DFT results

LiO [P-6m2], (11-20) surface, 4.7 Å film by DFT-PBEsol -> electron affinity 2.67 eV
RbScO2 (110) surface [I-42d], 6.3 Å film by DFT-r2SCAN -> electron affinity 1.34 eV